A neutral chlorine-site vacancy (VCl) (8-fold site) in orthorhombic Gd₂NCl₃ (Pbcn, #60) (24-atom cell) was studied in mBEEF, where its largest local spin magnetic moment μ_spin equals 6.895 μ_B.

orthorhombic VTi₃O₈ (Immm, #71) was studied in r2SCAN-L, where its largest local spin magnetic moment μ_spin equals 0.940 μ_B.

Within DFT-r2SCAN, a trigonal MnLaSbO₆(112̄0) slab (P312, #149) (7.7 Å film) is found to have a largest local spin magnetic moment μ_spin of 2.625 μ_B.

A substitutional selenium impurity at the fluorine site (SeF) (3-fold site) in tetragonal KH₄F₅ (I4₁/a, #88) (1 in 20) was studied in DFT (LDA) (remark: doubtful: the result may have an error that comes from the set-up or the analysis), where its largest local spin magnetic moment μ_spin equals 0.098 μ_B.

Within DFT-r2SCAN, rhombohedral NdOF (R3̄m, #166) is found to have a largest local spin magnetic moment μ_spin of 2.902 μ_B.

Within PBEsol+U, cubic HoOH (F4̄3m, #216) is found to have a largest local spin magnetic moment μ_spin of 3.936 μ_B.

monoclinic CoLi₂GeS₄ (Pc, #7) was studied in r2SCAN+rVV10, where its largest local spin magnetic moment μ_spin equals 2.450 μ_B.

Within rVV10, a sheet of VCdI4 (C2/m) (2 layers) is found to have a largest local spin magnetic moment μ_spin of 2.709 μ_B.

Within DFT-HSE06, rhombohedral CrSb₃S₈ (R3̄m, #166) is found to have a largest local spin magnetic moment μ_spin of 2.888 μ_B.

Within HSE06+D3(BJ), trigonal Pt₃VSe₅Te₃ (P3m1, #156) is found to have a largest local spin magnetic moment μ_spin of 2.115 μ_B.

Within DFT-r2SCAN, cubic TaFeBa₂O₆ (Fm3̄m, #225) (remark: not the ground state) is found to have a largest local spin magnetic moment μ_spin of 4.092 μ_B.

orthorhombic CuGeO3 (Pmma) was studied in SOGGA11 (remark: not the ground state), where its largest local spin magnetic moment μ_spin equals 0.000 μ_B.

a monoclinic Ni₃Pt₂Co₂(100) slab (C2/m, #12) (4.0 Å film) was studied in DFT-HSE06 (remark: doubtful: the cells may be in different spin or electronic states, so their differences needn't come from the stated change), where its largest local spin magnetic moment μ_spin equals 2.384 μ_B.

Within SCAN+rVV10, hexagonal NiPd₃ (P6₃/mmc, #194) is found to have a largest local spin magnetic moment μ_spin of 1.100 μ_B.

Within DFT-HSE06, MoVSe4 (Pmma) is found to have a largest local spin magnetic moment μ_spin of 1.402 μ_B.

Within DFT-HSE06, rhombohedral SnTlFe₂O₆ (R3, #146) is found to have a largest local spin magnetic moment μ_spin of 4.113 μ_B.